Relaxed structures from a DFT study of interstitial O at the C core of the basal 90° Shockley partial in SiC (P63mc)

They can include metastable forms and reference structures, such as a clean host or a free molecule. Learned potentials proposed many of the starting structures, and made any amorphous part.

The defect in the dipole's cell (C448OSi448, charge -2), relaxed in r2SCAN:
897
Lattice="19.5527 -20.1928 -1.5565 17.7566 20.1928 1.5522 0 0 12.3107" pbc="T T T"
Si 8.995 -2.322 -0.17
C 17.572 -17.966 -0.024
Si 19.367 -17.345 -0.022
C 19.451 -15.45 -0.02
Si 15.937 -14.796 -0.018
Si 21.243 -14.827 -0.02
C 15.969 -12.907 -0.015
C 21.282 -12.921 -0.018
Si 14.205 -12.275 -0.013
Si 19.512 -12.289 -0.016
Si 24.854 -12.315 -0.02
C 14.205 -10.405 -0.012
C 19.521 -10.397 -0.013
C 24.865 -10.398 -0.015
Si 12.43 -9.79 -0.012
Si 17.743 -9.766 -0.011
Si 23.085 -9.758 -0.013
Si 28.433 -9.765 -0.015
C 12.416 -7.923 -0.016
C 17.723 -7.875 -0.007
C 23.077 -7.845 -0.009
C 28.442 -7.832 -0.009
Si 8.883 -7.33 -0.025
Si 14.173 -7.283 -0.008
Si 19.491 -7.241 -0.007
Si 24.858 -7.2 -0.008
Si 30.234 -7.208 -0.018
C 8.889 -5.482 -0.045
C 14.139 -5.413 -0.003
C 19.44 -5.352 -0.004
C 24.83 -5.286 -0.003
C 30.259 -5.29 -0.023
Si 10.649 -4.874 -0.009
Si 5.407 -4.803 -0.03
Si 15.878 -4.748 -0.001
Si 21.203 -4.707 -0.006
Si 32.08 -4.691 -0.016
Si 26.619 -4.619 0.03
C 10.665 -3.056 0.001
C 5.47 -2.934 -0.037
C 15.787 -2.86 0.006
C 21.091 -2.811 -0.008
C 32.159 -2.785 -0.023
Si 13.996 -2.252 0.012
Si 3.767 -2.235 -0.024
Si 19.269 -2.198 0
Si 24.642 -2.116 0.013
Si 30.372 -2.109 -0.033
C 13.807 -0.369 0.027
C 19.064 -0.313 0.003
C 35.996 -0.305 -0.018
Si 17.244 0.308 0.021
C 26.564 -2.684 0.09
Si 11.99 0.216 0.081
Si 27.167 0.538 0.369
O 7.636 -0.11 0.771
Si 9.266 0.166 1.306
C 8.103 -2.936 1.412
Si 25.078 0.536 1.404
C 20.224 -17.979 1.519
C 22.116 -15.466 1.519
C 16.802 -15.433 1.519
Si 23.922 -14.855 1.517
Si 18.583 -14.809 1.518
C 13.324 -12.884 1.526
C 18.621 -12.913 1.521
C 23.952 -12.938 1.52
Si 16.856 -12.282 1.523
Si 22.179 -12.297 1.521
C 11.548 -10.411 1.528
C 16.86 -10.4 1.526
C 22.191 -10.394 1.525
C 27.539 -10.408 1.524
Si 9.772 -9.8 1.526
Si 15.084 -9.776 1.528
Si 20.409 -9.763 1.527
Si 25.761 -9.757 1.524
C 9.767 -7.939 1.516
C 15.066 -7.897 1.53
C 20.393 -7.863 1.531
C 25.762 -7.832 1.529
Si 11.534 -7.325 1.528
Si 16.824 -7.256 1.532
Si 22.168 -7.226 1.53
Si 27.549 -7.19 1.534
C 11.521 -5.477 1.532
C 6.269 -5.431 1.512
C 16.777 -5.374 1.537
C 22.121 -5.331 1.533
C 27.556 -5.268 1.546
Si 8.046 -4.807 1.477
Si 13.248 -4.787 1.536
Si 18.528 -4.726 1.536
Si 23.893 -4.676 1.534
Si 29.383 -4.657 1.53
C 2.885 -2.866 1.527
C 13.19 -2.908 1.547
C 18.419 -2.834 1.539
C 23.778 -2.782 1.537
C 29.452 -2.76 1.529
Si 6.365 -2.338 1.5
Si 11.414 -2.307 1.54
Si 16.611 -2.217 1.55
Si 21.94 -2.175 1.536
Si 33.114 -2.175 1.519
C 6.441 -0.473 1.491
C 1.326 -0.317 1.537
C 21.696 -0.292 1.534
C 33.352 -0.282 1.493
Si 3.142 0.297 1.535
Si 19.894 0.328 1.546
Si 35.154 0.335 1.513
Si 29.921 0.394 1.52
C 8.971 2.117 1.454
C 3.343 2.192 1.533
C 19.726 2.22 1.547
Si 10.737 2.737 1.536
Si 5.179 2.788 1.528
Si 21.466 2.866 1.542
Si 31.854 2.893 1.537
C 5.244 4.698 1.532
C 10.69 4.659 1.541
C 16.066 4.709 1.547
C 21.396 4.751 1.547
C 31.918 4.779 1.538
Si 7.059 5.295 1.518
Si 12.463 5.307 1.547
Si 17.833 5.352 1.546
Si 28.424 5.46 1.546
C 7.076 7.228 1.532
C 12.444 7.225 1.545
C 17.797 7.249 1.544
C 23.118 7.285 1.548
C 28.424 7.322 1.542
Si 10.653 7.846 1.542
Si 16.01 7.866 1.545
Si 21.341 7.891 1.545
Si 26.65 7.92 1.549
C 10.657 9.771 1.543
C 16.006 9.763 1.544
C 21.33 9.768 1.542
C 26.643 9.778 1.541
Si 14.228 10.399 1.544
Si 19.558 10.398 1.542
Si 24.869 10.393 1.541
C 14.251 12.307 1.544
C 19.572 12.287 1.54
C 24.868 12.258 1.535
Si 16.04 12.928 1.543
Si 21.349 12.904 1.537
C 16.094 14.823 1.542
C 21.385 14.78 1.534
Si 17.892 15.45 1.54
C 17.998 17.346 1.541
Si 16.252 17.993 1.541
Si 27.66 -2.094 1.605
C 11.193 -0.447 1.561
C 16.397 -0.333 1.566
Si 14.556 0.272 1.598
C 14.378 2.171 1.562
C 30.079 2.288 1.554
C 24.909 2.387 1.552
Si 16.144 2.813 1.554
Si 26.659 2.993 1.601
C 26.663 4.847 1.573
Si 23.145 5.407 1.552
C 28.152 -0.24 1.735
C 8.906 -0.52 2.923
Si 8.886 -7.321 3.048
C 8.89 -5.466 3.029
Si 8.911 -2.29 2.993
Si 24.683 -2.12 3.045
C 24.412 -0.237 3.001
C 30.814 -0.25 3.009
Si 32.557 0.36 3.044
Si 7.966 2.703 2.997
C 7.958 4.644 3.043
C 17.567 -17.964 3.054
Si 19.362 -17.341 3.054
C 19.447 -15.447 3.056
Si 15.947 -14.782 3.06
Si 21.24 -14.824 3.055
C 15.975 -12.898 3.063
C 21.28 -12.92 3.059
Si 14.207 -12.277 3.066
Si 19.51 -12.288 3.061
Si 24.856 -12.314 3.057
C 14.207 -10.407 3.068
C 19.52 -10.396 3.065
C 24.866 -10.398 3.063
Si 12.432 -9.794 3.067
Si 17.741 -9.767 3.067
Si 23.085 -9.757 3.064
Si 28.433 -9.763 3.065
C 12.421 -7.931 3.065
C 17.721 -7.876 3.071
C 23.077 -7.845 3.068
C 28.441 -7.831 3.074
Si 14.174 -7.283 3.069
Si 19.489 -7.242 3.07
Si 24.859 -7.201 3.068
Si 30.234 -7.208 3.074
C 14.138 -5.412 3.074
C 19.438 -5.353 3.074
C 24.833 -5.289 3.069
C 30.261 -5.29 3.081
Si 5.424 -4.796 3.061
Si 10.645 -4.84 3.062
Si 15.874 -4.745 3.077
Si 21.2 -4.708 3.072
Si 32.086 -4.699 3.069
Si 26.622 -4.622 3.075
C 10.641 -2.994 3.079
C 5.511 -2.922 3.066
C 15.777 -2.856 3.087
C 21.084 -2.816 3.073
C 32.178 -2.803 3.071
C 26.572 -2.688 3.077
Si 3.803 -2.234 3.062
Si 13.977 -2.245 3.096
Si 19.264 -2.199 3.079
Si 30.41 -2.113 3.065
C 4.009 -0.343 3.067
C 19.05 -0.316 3.078
C 35.99 -0.302 3.064
Si 0.497 0.32 3.077
Si 5.86 0.255 3.095
Si 17.244 0.307 3.093
Si 22.554 0.361 3.051
C 6.087 2.149 3.053
C 11.643 2.103 3.109
C 17.07 2.202 3.089
C 22.354 2.247 3.083
C 32.704 2.254 3.069
C 27.523 2.377 3.146
Si 2.488 2.826 3.076
Si 13.432 2.757 3.102
Si 18.82 2.841 3.083
Si 24.068 2.931 3.102
Si 34.481 2.87 3.066
Si 29.273 2.999 3.089
C 13.372 4.67 3.088
C 18.74 4.73 3.084
C 24.029 4.802 3.101
C 29.297 4.851 3.08
Si 9.76 5.272 3.074
Si 15.148 5.325 3.087
Si 20.498 5.375 3.084
Si 25.781 5.448 3.106
Si 31.067 5.437 3.077
C 9.759 7.209 3.081
C 15.12 7.234 3.084
C 20.463 7.264 3.083
C 25.769 7.313 3.091
Si 7.978 7.858 3.073
Si 13.331 7.855 3.084
Si 18.681 7.878 3.082
Si 23.994 7.91 3.086
Si 29.309 7.921 3.082
C 13.332 9.766 3.084
C 18.672 9.765 3.081
C 23.985 9.774 3.08
Si 11.552 10.415 3.082
Si 16.898 10.398 3.081
Si 22.215 10.4 3.079
C 11.568 12.342 3.084
C 16.919 12.297 3.081
C 22.223 12.28 3.076
Si 13.366 12.949 3.082
Si 18.702 12.921 3.079
Si 24 12.892 3.072
C 13.41 14.85 3.08
C 18.754 14.809 3.078
Si 20.544 15.435 3.076
Si 15.221 15.466 3.08
C 15.323 17.364 3.079
Si 18.91 17.981 3.082
C 13.692 -0.373 3.153
Si 11.719 0.182 3.2
Si 27.872 0.565 3.44
Si 8.448 0.206 4.424
C 8.091 -2.998 4.537
Si 29.965 0.54 4.467
C 20.223 -17.977 4.588
Si 22.036 -17.361 4.588
C 22.114 -15.462 4.591
C 16.799 -15.435 4.598
Si 18.581 -14.809 4.597
Si 23.919 -14.85 4.589
C 13.321 -12.891 4.605
C 18.62 -12.913 4.6
C 23.951 -12.935 4.594
Si 16.855 -12.281 4.603
Si 22.178 -12.296 4.597
C 11.55 -10.412 4.606
C 16.859 -10.399 4.606
C 22.19 -10.393 4.602
C 27.538 -10.408 4.601
Si 9.773 -9.802 4.6
Si 15.084 -9.775 4.607
Si 20.409 -9.761 4.604
Si 25.761 -9.755 4.602
C 9.767 -7.943 4.588
C 15.064 -7.894 4.61
C 20.394 -7.86 4.608
C 25.761 -7.829 4.607
Si 11.533 -7.325 4.599
Si 16.824 -7.256 4.61
Si 22.17 -7.223 4.607
Si 27.544 -7.181 4.613
C 6.268 -5.452 4.594
C 11.519 -5.474 4.602
C 16.776 -5.373 4.615
C 22.128 -5.325 4.61
C 27.534 -5.244 4.624
Si 8.039 -4.846 4.57
Si 13.252 -4.798 4.616
Si 18.527 -4.726 4.614
Si 23.904 -4.669 4.607
Si 29.338 -4.607 4.606
C 2.894 -2.86 4.602
C 13.198 -2.923 4.636
C 18.417 -2.835 4.618
C 23.812 -2.766 4.599
C 29.334 -2.632 4.601
Si 6.416 -2.269 4.597
Si 16.612 -2.217 4.624
Si 21.951 -2.172 4.605
Si 33.124 -2.175 4.601
C 1.361 -0.316 4.615
C 16.409 -0.333 4.633
C 21.696 -0.293 4.582
C 33.352 -0.283 4.598
Si 3.2 0.296 4.625
Si 14.583 0.277 4.646
Si 19.892 0.327 4.605
Si 35.151 0.337 4.604
Si 25.118 0.387 4.6
C 8.804 2.101 4.562
C 3.369 2.19 4.613
C 14.395 2.175 4.635
C 19.72 2.22 4.62
C 24.956 2.286 4.633
C 30.136 2.39 4.617
Si 10.675 2.675 4.623
Si 5.215 2.778 4.612
Si 16.153 2.818 4.628
Si 21.46 2.866 4.619
Si 31.887 2.937 4.61
C 10.657 4.622 4.624
C 5.255 4.69 4.611
C 16.071 4.711 4.625
C 21.393 4.752 4.622
C 26.661 4.834 4.648
C 31.937 4.808 4.613
Si 7.068 5.29 4.595
Si 12.449 5.288 4.624
Si 17.836 5.354 4.623
Si 23.139 5.419 4.627
Si 28.424 5.449 4.629
C 7.079 7.225 4.609
C 12.436 7.215 4.622
C 17.799 7.251 4.622
C 23.115 7.293 4.624
C 28.424 7.316 4.623
Si 10.652 7.85 4.619
Si 16.011 7.867 4.621
Si 21.339 7.895 4.621
Si 26.65 7.919 4.627
C 10.658 9.773 4.621
C 16.007 9.764 4.62
C 21.329 9.771 4.618
C 26.644 9.776 4.618
Si 14.229 10.402 4.621
Si 19.559 10.4 4.619
Si 24.87 10.395 4.617
C 14.251 12.311 4.621
C 19.575 12.29 4.617
C 24.871 12.263 4.61
Si 16.041 12.93 4.619
Si 21.353 12.909 4.615
C 16.094 14.824 4.618
C 21.396 14.787 4.613
Si 17.893 15.452 4.617
C 17.998 17.349 4.619
Si 16.251 17.994 4.619
Si 11.422 -2.375 4.653
Si 27.379 -2.065 4.672
C 6.621 -0.383 4.679
Si 26.666 2.974 4.674
C 26.893 -0.233 4.798
C 11.035 -0.554 4.914
C 9.5 -0.548 5.702
Si 8.984 -2.374 6.028
C 17.569 -17.965 6.127
Si 19.362 -17.341 6.127
C 19.449 -15.447 6.132
Si 15.937 -14.796 6.137
Si 21.24 -14.823 6.131
C 15.969 -12.907 6.14
C 21.28 -12.918 6.136
Si 14.205 -12.276 6.142
Si 19.511 -12.288 6.138
Si 24.852 -12.31 6.134
C 14.205 -10.405 6.144
C 19.52 -10.396 6.142
C 24.864 -10.396 6.14
Si 12.43 -9.791 6.146
Si 17.742 -9.766 6.144
Si 23.084 -9.756 6.142
Si 28.432 -9.764 6.141
C 12.416 -7.924 6.146
C 17.723 -7.874 6.148
C 23.076 -7.844 6.146
C 28.441 -7.832 6.146
Si 8.887 -7.347 6.127
Si 19.49 -7.241 6.148
Si 24.858 -7.199 6.147
Si 30.234 -7.208 6.137
C 8.895 -5.507 6.108
C 30.259 -5.29 6.132
Si 5.419 -4.799 6.127
Si 21.203 -4.706 6.148
Si 32.079 -4.691 6.138
C 5.499 -2.917 6.121
C 21.091 -2.811 6.147
C 32.157 -2.785 6.131
Si 3.798 -2.232 6.146
Si 30.371 -2.109 6.121
C 24.234 -0.261 6.104
C 36.002 -0.304 6.131
C 30.634 -0.217 6.073
Si 0.496 0.322 6.14
Si 22.49 0.351 6.131
Si 32.488 0.371 6.115
C 32.691 2.256 6.147
Si 7.959 2.725 6.119
Si 34.475 2.868 6.146
C 7.955 4.654 6.143
Si 14.172 -7.283 6.15
C 14.137 -5.41 6.158
C 19.44 -5.352 6.151
C 24.83 -5.286 6.152
Si 10.65 -4.889 6.152
Si 15.877 -4.748 6.157
Si 26.619 -4.619 6.185
C 10.663 -3.066 6.179
C 15.785 -2.859 6.168
C 26.564 -2.684 6.245
Si 13.995 -2.254 6.175
Si 19.269 -2.198 6.154
Si 24.642 -2.116 6.167
C 13.801 -0.368 6.204
C 4.044 -0.341 6.196
C 19.062 -0.313 6.157
Si 5.935 0.245 6.249
Si 17.243 0.309 6.171
C 6.095 2.148 6.178
C 11.692 2.118 6.168
C 17.069 2.203 6.169
C 22.345 2.247 6.153
C 27.512 2.355 6.225
Si 13.461 2.785 6.167
Si 18.822 2.84 6.163
Si 24.063 2.936 6.155
Si 29.265 2.947 6.172
C 13.382 4.686 6.164
C 18.741 4.729 6.162
C 24.027 4.804 6.159
C 29.291 4.819 6.166
Si 9.759 5.279 6.155
Si 15.156 5.334 6.162
Si 20.499 5.374 6.162
Si 25.781 5.445 6.18
Si 31.061 5.425 6.155
C 9.758 7.213 6.158
C 15.124 7.239 6.161
C 20.463 7.263 6.16
C 25.769 7.311 6.167
Si 7.977 7.86 6.151
Si 13.332 7.855 6.159
Si 18.682 7.879 6.16
Si 23.994 7.908 6.163
Si 29.309 7.922 6.159
C 13.333 9.764 6.159
C 18.673 9.766 6.158
C 23.985 9.773 6.156
Si 11.554 10.411 6.16
Si 16.898 10.399 6.159
Si 22.214 10.397 6.157
C 11.574 12.331 6.162
C 16.92 12.298 6.158
C 22.221 12.275 6.154
Si 13.369 12.946 6.161
Si 18.703 12.922 6.156
Si 23.998 12.88 6.151
C 13.415 14.846 6.162
C 18.756 14.811 6.155
Si 20.547 15.438 6.152
Si 15.224 15.465 6.158
C 15.329 17.363 6.158
Si 18.918 17.982 6.157
Si 11.998 0.217 6.269
Si 27.167 0.538 6.525
Si 9.432 0.201 7.444
Si 8.034 -4.872 7.628
C 8.073 -3.033 7.554
C 33.348 -0.282 7.643
Si 25.077 0.536 7.559
C 8.97 2.102 7.608
C 20.213 -17.978 7.666
Si 22.025 -17.357 7.665
C 22.11 -15.459 7.67
C 16.803 -15.434 7.675
Si 18.583 -14.81 7.673
Si 23.914 -14.846 7.667
C 13.324 -12.884 7.681
C 18.622 -12.913 7.677
C 23.949 -12.933 7.673
Si 16.856 -12.282 7.678
Si 22.177 -12.295 7.676
C 11.549 -10.413 7.685
C 16.86 -10.4 7.682
C 22.19 -10.393 7.68
C 27.539 -10.408 7.68
Si 9.773 -9.803 7.683
Si 15.084 -9.777 7.684
Si 20.408 -9.762 7.682
Si 25.76 -9.756 7.68
C 9.767 -7.943 7.674
C 15.067 -7.897 7.686
C 20.393 -7.862 7.686
C 25.762 -7.832 7.685
Si 11.532 -7.324 7.69
Si 16.826 -7.257 7.688
Si 22.168 -7.226 7.685
Si 27.549 -7.19 7.69
C 6.258 -5.456 7.668
C 11.515 -5.469 7.7
C 16.779 -5.374 7.693
C 22.121 -5.331 7.688
C 27.556 -5.268 7.701
Si 13.245 -4.786 7.697
Si 18.53 -4.726 7.691
Si 23.893 -4.676 7.689
Si 29.383 -4.657 7.685
C 2.881 -2.871 7.673
C 13.18 -2.9 7.715
C 18.422 -2.834 7.695
C 23.778 -2.782 7.691
C 29.452 -2.76 7.684
Si 6.377 -2.353 7.672
Si 11.404 -2.309 7.711
Si 16.618 -2.217 7.705
Si 21.941 -2.175 7.69
Si 33.112 -2.175 7.672
C 1.322 -0.316 7.679
C 16.409 -0.332 7.722
C 21.697 -0.292 7.688
Si 3.134 0.304 7.683
Si 19.896 0.328 7.699
Si 35.148 0.336 7.66
Si 29.921 0.394 7.675
C 3.339 2.199 7.684
C 14.387 2.178 7.719
C 19.726 2.221 7.701
C 30.079 2.287 7.709
C 24.909 2.387 7.707
Si 5.176 2.799 7.684
Si 10.754 2.752 7.696
Si 16.152 2.819 7.709
Si 21.467 2.866 7.697
Si 31.854 2.893 7.692
C 5.241 4.704 7.684
C 10.689 4.662 7.699
C 16.069 4.712 7.703
C 21.396 4.751 7.701
C 26.663 4.847 7.728
C 31.918 4.779 7.693
Si 7.054 5.308 7.672
Si 12.467 5.311 7.703
Si 17.836 5.354 7.701
Si 23.145 5.407 7.706
Si 28.424 5.459 7.701
C 7.074 7.235 7.687
C 12.443 7.226 7.7
C 17.799 7.251 7.699
C 23.119 7.285 7.702
C 28.425 7.322 7.698
Si 10.652 7.849 7.698
Si 16.011 7.868 7.7
Si 21.341 7.891 7.699
Si 26.65 7.92 7.704
C 10.657 9.772 7.699
C 16.007 9.764 7.698
C 21.33 9.767 7.696
C 26.644 9.778 7.696
Si 14.228 10.399 7.699
Si 19.559 10.399 7.696
Si 24.868 10.389 7.695
C 14.251 12.308 7.699
C 19.574 12.289 7.695
C 24.868 12.253 7.689
Si 16.041 12.929 7.697
Si 21.352 12.906 7.692
C 16.094 14.823 7.696
C 21.394 14.785 7.689
Si 17.893 15.451 7.693
C 17.999 17.346 7.692
Si 16.253 17.994 7.693
Si 27.66 -2.094 7.761
C 11.194 -0.42 7.811
Si 14.584 0.282 7.752
Si 26.659 2.993 7.756
C 6.742 -0.518 7.873
C 28.152 -0.24 7.891
C 8.259 -0.522 8.655
Si 8.803 -2.343 9.098
Si 7.935 2.71 9.147
C 17.566 -17.966 9.21
Si 19.361 -17.344 9.209
C 19.447 -15.449 9.212
Si 15.948 -14.783 9.216
Si 21.239 -14.824 9.211
C 15.976 -12.899 9.219
C 21.28 -12.919 9.215
Si 14.207 -12.278 9.222
Si 19.511 -12.289 9.217
Si 24.854 -12.315 9.213
C 14.207 -10.407 9.223
C 19.52 -10.397 9.221
C 24.866 -10.399 9.218
Si 12.432 -9.794 9.223
Si 17.742 -9.768 9.222
Si 23.085 -9.758 9.22
Si 28.432 -9.764 9.221
C 12.421 -7.931 9.222
C 17.723 -7.876 9.226
C 23.077 -7.845 9.223
C 28.441 -7.831 9.229
Si 8.884 -7.332 9.209
Si 14.175 -7.284 9.224
Si 19.49 -7.242 9.226
Si 24.859 -7.201 9.224
Si 30.234 -7.208 9.23
C 8.879 -5.478 9.192
C 14.141 -5.412 9.228
C 19.44 -5.354 9.229
C 24.833 -5.289 9.225
C 30.261 -5.29 9.236
Si 5.41 -4.813 9.213
Si 10.619 -4.826 9.219
Si 15.878 -4.747 9.233
Si 21.202 -4.709 9.228
Si 32.086 -4.699 9.224
Si 26.622 -4.622 9.23
C 5.483 -2.942 9.211
C 10.575 -2.941 9.233
C 15.785 -2.857 9.241
C 21.086 -2.816 9.228
C 32.178 -2.804 9.226
C 26.572 -2.688 9.233
Si 3.775 -2.246 9.212
Si 19.269 -2.199 9.234
Si 24.683 -2.12 9.2
Si 30.41 -2.113 9.22
C 3.935 -0.348 9.218
C 19.057 -0.315 9.232
C 35.973 -0.303 9.208
C 24.412 -0.237 9.157
C 30.814 -0.25 9.164
Si 5.74 0.237 9.241
Si 0.47 0.322 9.214
Si 17.256 0.31 9.248
Si 22.554 0.361 9.206
Si 32.558 0.359 9.198
C 6.049 2.136 9.203
C 17.075 2.204 9.245
C 22.354 2.248 9.239
C 32.705 2.254 9.224
Si 18.824 2.843 9.239
Si 34.481 2.869 9.221
Si 29.273 2.999 9.245
C 7.947 4.644 9.191
C 13.378 4.681 9.245
C 18.742 4.731 9.239
C 29.297 4.85 9.235
Si 9.754 5.271 9.232
Si 15.154 5.332 9.243
Si 20.499 5.375 9.239
Si 31.068 5.436 9.233
C 9.756 7.207 9.236
C 15.122 7.238 9.24
C 20.464 7.264 9.238
C 25.769 7.312 9.247
Si 7.976 7.859 9.23
Si 13.33 7.856 9.241
Si 18.682 7.879 9.237
Si 23.993 7.908 9.241
Si 29.309 7.92 9.238
C 13.331 9.766 9.239
C 18.673 9.766 9.235
C 23.984 9.771 9.235
Si 11.552 10.415 9.238
Si 16.898 10.398 9.237
Si 22.212 10.395 9.234
C 11.568 12.342 9.239
C 16.918 12.297 9.236
C 22.218 12.271 9.231
Si 13.366 12.949 9.237
Si 18.701 12.919 9.234
Si 23.993 12.875 9.227
C 13.409 14.85 9.235
C 18.752 14.807 9.232
Si 20.541 15.431 9.228
Si 15.22 15.465 9.234
C 15.32 17.364 9.23
Si 18.906 17.98 9.23
Si 13.992 -2.247 9.255
C 13.737 -0.366 9.31
C 11.669 2.119 9.266
C 27.523 2.377 9.302
Si 13.451 2.778 9.261
Si 24.068 2.931 9.257
C 24.029 4.802 9.256
Si 25.781 5.447 9.262
Si 11.859 0.211 9.384
Si 27.872 0.564 9.596
Si 8.309 0.193 10.487
Si 29.966 0.539 10.623
C 20.22 -17.98 10.747
Si 22.032 -17.364 10.747
C 22.114 -15.464 10.748
Si 23.918 -14.852 10.747
C 9.766 -7.939 10.749
C 6.256 -5.461 10.748
C 11.513 -5.461 10.747
Si 8.02 -4.846 10.728
C 8.045 -2.992 10.682
C 2.871 -2.872 10.749
C 21.698 -0.293 10.738
C 8.771 2.076 10.681
C 16.801 -15.436 10.754
Si 18.582 -14.811 10.754
C 13.321 -12.891 10.76
C 18.621 -12.914 10.756
C 23.951 -12.937 10.751
Si 16.856 -12.282 10.759
Si 22.178 -12.297 10.754
C 11.548 -10.412 10.761
C 16.86 -10.4 10.761
C 22.19 -10.394 10.758
C 27.538 -10.411 10.757
Si 9.772 -9.8 10.759
Si 15.085 -9.775 10.761
Si 20.41 -9.762 10.76
Si 25.761 -9.757 10.758
C 15.066 -7.895 10.764
C 20.395 -7.861 10.764
C 25.761 -7.83 10.763
Si 11.53 -7.318 10.752
Si 16.825 -7.256 10.765
Si 22.171 -7.224 10.763
Si 27.544 -7.181 10.768
C 16.779 -5.374 10.77
C 22.128 -5.326 10.766
C 27.534 -5.245 10.78
Si 13.253 -4.798 10.768
Si 18.529 -4.727 10.769
Si 23.904 -4.669 10.763
Si 29.338 -4.607 10.762
C 13.198 -2.926 10.777
C 18.422 -2.835 10.773
C 23.812 -2.766 10.755
C 29.335 -2.632 10.757
Si 11.428 -2.361 10.795
Si 6.356 -2.291 10.75
Si 16.62 -2.217 10.78
Si 21.952 -2.173 10.761
Si 33.124 -2.176 10.756
Si 27.379 -2.065 10.827
C 6.51 -0.406 10.767
C 1.299 -0.318 10.75
C 16.427 -0.332 10.786
C 33.351 -0.284 10.754
Si 3.099 0.301 10.752
Si 14.613 0.284 10.811
Si 19.894 0.327 10.762
Si 35.15 0.335 10.759
Si 25.117 0.387 10.756
C 3.336 2.195 10.756
C 14.404 2.18 10.791
C 19.721 2.22 10.777
C 24.956 2.285 10.788
C 30.137 2.39 10.773
Si 10.671 2.664 10.779
Si 5.179 2.793 10.757
Si 16.16 2.822 10.785
Si 21.46 2.866 10.775
Si 31.888 2.935 10.766
Si 26.666 2.974 10.83
C 10.649 4.613 10.776
C 5.243 4.698 10.758
C 16.074 4.714 10.78
C 21.393 4.752 10.778
C 26.66 4.834 10.804
C 31.938 4.807 10.769
Si 7.06 5.286 10.752
Si 12.445 5.286 10.781
Si 17.838 5.356 10.778
Si 23.139 5.419 10.783
Si 28.424 5.448 10.785
C 7.077 7.222 10.764
C 12.433 7.213 10.777
C 17.8 7.252 10.777
C 23.115 7.292 10.78
C 28.424 7.314 10.778
Si 10.649 7.847 10.776
Si 16.012 7.868 10.777
Si 21.339 7.893 10.777
Si 26.651 7.918 10.783
C 10.657 9.771 10.776
C 16.007 9.764 10.776
C 21.328 9.768 10.774
C 26.644 9.776 10.775
Si 14.229 10.401 10.776
Si 19.557 10.398 10.775
Si 24.869 10.39 10.773
C 14.25 12.31 10.776
C 19.57 12.286 10.773
C 24.868 12.256 10.767
Si 16.04 12.929 10.774
Si 21.348 12.901 10.77
C 16.091 14.823 10.772
C 21.386 14.777 10.767
Si 17.889 15.45 10.77
C 17.99 17.346 10.767
Si 16.244 17.993 10.769
C 11.066 -0.536 10.971
C 26.893 -0.233 10.953
C 9.564 -0.56 11.593
C 30.636 -0.217 12.23
C 3.903 -0.342 12.278
C 24.234 -0.261 12.26
Si 0.486 0.319 12.303
Si 5.717 0.261 12.281
Si 22.49 0.351 12.287
Si 32.491 0.37 12.273
C 6.04 2.15 12.301
C 11.688 2.117 12.314
C 17.069 2.202 12.327
C 22.345 2.247 12.31
C 32.693 2.255 12.304
Si 7.932 2.684 12.274
Si 13.454 2.783 12.32
Si 18.822 2.839 12.32
Si 24.063 2.936 12.311
Si 29.265 2.947 12.327
Si 34.477 2.866 12.304
C 7.946 4.634 12.291
C 13.381 4.685 12.318
C 18.741 4.729 12.318
C 24.027 4.804 12.315
C 29.291 4.819 12.321
Si 9.752 5.266 12.313
Si 15.155 5.332 12.317
Si 20.498 5.374 12.318
Si 25.78 5.445 12.336
Si 31.061 5.425 12.311
C 9.756 7.206 12.313
C 15.123 7.238 12.315
C 20.463 7.263 12.317
C 25.769 7.311 12.323
Si 7.976 7.856 12.306
Si 13.331 7.854 12.315
Si 18.682 7.878 12.316
Si 23.993 7.908 12.319
Si 29.308 7.922 12.315
C 13.333 9.763 12.314
C 18.672 9.765 12.314
C 23.984 9.773 12.313
Si 11.554 10.41 12.315
Si 16.897 10.397 12.315
Si 22.212 10.395 12.313
C 11.574 12.331 12.317
C 16.917 12.296 12.314
C 22.218 12.271 12.309
Si 13.368 12.946 12.317
Si 18.699 12.919 12.312
Si 23.994 12.874 12.306
C 13.415 14.846 12.318
C 18.748 14.807 12.309
Si 20.536 15.43 12.305
Si 15.224 15.464 12.314
C 15.328 17.363 12.313
Si 18.897 17.979 12.306
C 27.512 2.354 12.381
